Simulation summary

According to r²SCAN, orthorhombic Ir1 La1 Sn2 [Cmcm] has a states at the Fermi level of 0.44 per eV per atom.

According to r²SCAN, orthorhombic Ca1 Mg4 Rh1 [Pmma] has a states at the Fermi level of 0.54 per eV per atom.

According to r²SCAN+rVV10, orthorhombic Ba3 Fe1 S5 [Pnma] has a states at the Fermi level of 0.24 per eV per atom.

At the r²SCAN level, PtAu2Sn2Ge2 [C2/m] shows a states at the Fermi level of 0.32 per eV per atom.

According to r²SCAN, tetragonal Co1 Ir1 La1 Sn2 [P4/nmm] has a states at the Fermi level of 0.51 per eV per atom.

According to r²SCAN, tetragonal Ba2 Ge4 In3 Mg1 [P-4m2] has a states at the Fermi level of 0.26 per eV per atom.

At the r²SCAN level, DyMnSi [Pnma] shows a states at the Fermi level of 0.73 per eV per atom.

At the r²SCAN level, SrLa5In3 [P-62m] shows a states at the Fermi level of 0.43 per eV per atom.

According to r²SCAN, cubic Ge1 N1 Sc3 [Pm-3m] has a states at the Fermi level of 0.56 per eV per atom.

According to r²SCAN, SrAuIn [P-6m2] has a states at the Fermi level of 0.52 per eV per atom.

According to r²SCAN, tetragonal Al1 Ir2 Si1 Sr2 [P4mm] has a states at the Fermi level of 0.45 per eV per atom.

At the r²SCAN level, orthorhombic Nb3 Ta2 Ti3 [Immm] shows a states at the Fermi level of 1.40 per eV per atom.

According to r²SCAN+rVV10, monoclinic I6 Tl5 [C2/m] has a states at the Fermi level of 0.51 per eV per atom.

According to r²SCAN, hexagonal Fe1 Ge2 Zr6 [P-62m] has a states at the Fermi level of 0.81 per eV per atom.

At the r²SCAN level, rhombohedral Co3 Zn2 [R-3m] shows a states at the Fermi level of 0.55 per eV per atom.

According to r²SCAN, orthorhombic B7 Cr1 Ho3 [Cmcm] has a states at the Fermi level of 0.18 per eV per atom.

According to r²SCAN, cubic Fe1 Rh1 Ru1 Si1 [F-43m] has a states at the Fermi level of 0.53 per eV per atom.

At the r²SCAN level, Pd3PtAg [C2/m] shows a states at the Fermi level of 1.09 per eV per atom.

At the r²SCAN level, Sc2CoCu2 [I4/mmm] shows a states at the Fermi level of 0.38 per eV per atom.

According to r²SCAN, Hf6CN [P-31c] has a states at the Fermi level of 0.68 per eV per atom.

At the r²SCAN level, orthorhombic Au1 Eu2 In4 Pd1 [Amm2] shows a states at the Fermi level of 0.62 per eV per atom.

According to r²SCAN, W2PdPt3 [Pmm2] has a states at the Fermi level of 0.54 per eV per atom.

At the r²SCAN level, monoclinic Ir1 Ru5 V2 [Cm] shows a states at the Fermi level of 0.83 per eV per atom.

According to r²SCAN, Y2Rh4Ga3Ge [P-4m2] has a states at the Fermi level of 0.51 per eV per atom.

At the r²SCAN level, cubic Cu1 In1 Rh1 Ti1 [F-43m] shows a states at the Fermi level of 0.78 per eV per atom.

At the r²SCAN level, Ti3PtC [Cmcm] shows a states at the Fermi level of 0.49 per eV per atom.

According to r²SCAN+rVV10, rhombohedral Ge3 La8 Sb1 Te4 [R-3m] has a states at the Fermi level of 0.20 per eV per atom.

At the r²SCAN level, cubic Hf1 Mo1 Pt1 Zr1 [F-43m] shows a states at the Fermi level of 0.37 per eV per atom.

According to r²SCAN+U, monoclinic Ba1 Cu1 O5 Ru1 [C2/c] has a states at the Fermi level of 0.32 per eV per atom.

At the r²SCAN level, orthorhombic Pd4 Se1 [Fdd2] shows a states at the Fermi level of 0.50 per eV per atom.

According to r²SCAN, ScCoAl4 [Cmcm] has a states at the Fermi level of 0.36 per eV per atom.

At the r²SCAN+U level, rhombohedral perovskite PrNiO3 shows a states at the Fermi level of 0.13 per eV per atom.